{"compound": "In2Al5Sb7", "space_group": "I-4m2", "method": "PBEsol", "volume [Å³ per atom]": 30.6}
{"compound": "CoNi3Si8", "space_group": "Pm-3m", "system": "-0.75% uniaxial strain along [110]", "method": "PBEsol", "density of states within about 0.4 eV of the Fermi level [states/eV per atom]": 0.171, "energy relative to the unstrained cell [meV/atom]": 0.506, "uniaxial stress, positive in tension [GPa]": -1.660}
{"compound": "ordered In0.5Al0.5As0.25Sb0.75", "space_group": "P3m1", "method": "PBEsol", "volume [Å³ per atom]": 30.2}
{"compound": "K2MgCl2I2", "space_group": "I4/mmm", "method": "HSE06", "volume [Å³ per atom]": 32.7}
{"compound": "V5RhSi2", "space_group": "P-4m2", "method": "MACE-MPA-0 (machine-learned potential)", "elastic constant C44 [GPa]": 80.35, "Poisson's ratio (Hill average)": 0.299, "longitudinal speed of sound in a polycrystal [km/s]": 6.886, "transverse speed of sound in a polycrystal [km/s]": 3.688, "elastic Debye temperature [K]": 522.8}
{"compound": "Ni3Ag2AuIn6", "space_group": "R-3", "method": "PBEsol", "calculated band gap [eV]": 0.00}
{"compound": "ordered Mg0.5Cd0.25Zn0.25S", "space_group": "R3m", "method": "TASK", "hole mass (harmonic mean over directions) [m_e]": 1.286}
{"compound": "ordered Sb2Se0.5Te2.5", "space_group": "C2/m", "method": "r²SCAN", "density [g/cm³]": 5.883, "mean distance to the nearest neighbour [Å]": 2.865, "lattice constant a [Å]": 19.25, "lattice constant b [Å]": 4.285, "lattice constant c [Å]": 8.435, "β of the conventional cell [°]": 102.4}